Calculated properties

We ran PET-OMat-S (machine-learned potential) on In3AlAs4 (space group I-42m) and found that its min. optical phonon freq. at Γ (imag. as negative) is 57.17 cm-1, its orientation-averaged phonon thermal conductivity at 300 K is 13.81 W m-1 K-1, its κL (⊥ c, 300 K) is 14.30 W m-1 K-1, its c-axis κ_lat at 300 K is 12.84 W m-1 K-1 and its directionally averaged lattice thermal conductivity at 300 K without isotope scattering is 13.83 W m-1 K-1.
When Rh2PtNiAl4 (space group R-3m) is calculated with PBEsol, the min. optical phonon freq. at Γ (imag. as negative) is 99.19 cm-1.
When Ni7Ge (space group Fm-3m) (biaxially strained by +1.2% in the (001) plane) is calculated with r2SCAN, the min. optical phonon freq. at Γ (imag. as negative) is 121.7 cm-1.
When Mg4GaSn (space group P4/mmm) is calculated with HSE06, the min. optical phonon freq. at Γ (imag. as negative) is 92.89 cm-1.
When Ba2Au (space group P-3m1) (shear strain of +1.5% between the [11-20] and [0001] directions) is calculated with PBEsol, the min. optical phonon freq. at Γ (imag. as negative) is 61.33 cm-1.
We ran PET-MAD-S 1.6+D3(BJ) (machine-learned potential) on KCuCl2 (space group I-42d) (remark: doubtful: it relaxed to a cell whose proportions differ from the given one's by over 8%) and found that its min. optical phonon freq. at Γ (imag. as negative) is 55.79 cm-1.
We ran rVV10 on NaSnBr3 (space group Cmc2_1) ((010) plane strained biaxially by +1.5%, remaining dimensions unchanged) and found that its min. optical phonon freq. at Γ (imag. as negative) is 26.86 cm-1.
When CdZn4O5 (space group R3m) (biaxially strained by +2% in the (0001) plane) is calculated with PBEsol, the min. optical phonon freq. at Γ (imag. as negative) is 38.80 cm-1.
We ran PBEsol on Hg3ZnS2Se2 (space group Cmm2) and found that its min. optical phonon freq. at Γ (imag. as negative) is 19.51 cm-1.
When Sn7Si (space group I-42m) is calculated with GFN1-xTB (tight binding) (remark: doubtful), the min. optical phonon freq. at Γ (imag. as negative) is -68.22 cm-1.
When MnPd2Ga (space group Fm-3m) is calculated with PBEsol, the min. optical phonon freq. at Γ (imag. as negative) is 126.0 cm-1.
When BaAg2GeSSe3 (space group P1) (under uniaxial strain of +1% in the [100] direction) is calculated with HSE06, the min. optical phonon freq. at Γ (imag. as negative) is 30.94 cm-1.
We ran PBEsol on Ag2CuAl (space group P2/m) and found that its min. optical phonon freq. at Γ (imag. as negative) is 45.64 cm-1, its EPC constant λ is 0.353 and its electron mean free path λ (300 K) is 13.90 nm.
When CoNiGeSi3 (space group R3m) (under uniaxial strain of +1.6% in the [0001] direction) is calculated with PBEsol, the min. optical phonon freq. at Γ (imag. as negative) is 104.9 cm-1.
When MgCd2F6 (space group P-31m) (keeping the MgZn2F6 lattice) is calculated with PBEsol, the min. optical phonon freq. at Γ (imag. as negative) is -90.08 cm-1, the mean high-frequency relative permittivity is 2.574, the direction-averaged n(0) is 1.604 and the optical birefringence (extraordinary minus ordinary) is -0.038.
We ran HISS on TlScF6 (space group R-3) and found that its min. optical phonon freq. at Γ (imag. as negative) is 29.89 cm-1.